Computed values

| Compound | System | Functional | Remark | Result |
|---|---|---|---|---|
| OH-terminated SiO2(101) (α-cristobalite, single silanols, 4.9 OH nm⁻²) | etch step H(g) → H (on the site's own Si), with the surface's Si-C parted (the first reaction of H• near the Si-O back bond of (*CH2)2(*O)SiF; CH2 in place of two of the site's O neighbours), in-plane cell area of 1.63 nm² | HSE06-D3(BJ)//r2SCAN+rVV10 with a CCSD(T) cluster correction | this method missed its lab check on barriers; another bond may react more easily; semilocal DFT tends to lower or remove radicals' barriers | Ea (from the adsorbed state) 0.98 eV; E(TS) − E(separated reactants) 0.91 eV; reverse barrier 0.76 eV |
| bare iridium (111) substrate | band of the bend of CH bonded to two C and Ir (mixed with the C-C stretch of CH bonded to two C and Ir; the highest in wavenumber of 5 such; 2 modes per cell) at the reacting site before the step C5H5* + H* → CpH (earlier: CpH dissociates at a bond to H), simulation cell of 1.0 nm² | r2SCAN+rVV10 | such values missed their lab check in r2SCAN+rVV10 | harmonic wavenumber of the lowest mode in the band 1362 1/cm; maximum harmonic wavenumber among the band's modes 1397 1/cm |
| N_3≡Zn configuration, Zn substituting for the dangling-bond Ga, near the interface of SiO2 on the polar GaN faces | distance from interface 1 0.7 Å, within GaN, (0001) Ga-face in contact with SiO2 | HSE06 | one site in one model | net spin polarization N↑ − N↓ in charge state 0 0.00 μB; length of the shortest bond formed by the Zn atom, with N, charge state 0 1.943 Å; IAO-based partial atomic charge on Zn at total charge 0 1.48 e |
| an O vacancy with added 2 H near the interface of amorphous HfO2 on amorphous SiO2 | 2.0 Å into the amorphous HfO2 from interface 1 | HSE06 | one site in one model; the passivant doesn't stay bonded at the defect; the defect moves or rebonds away from this site; an unsure charge correction; this method missed its lab check | ε(+4/+2) − E_VBM, a-HfO2 2.57 eV |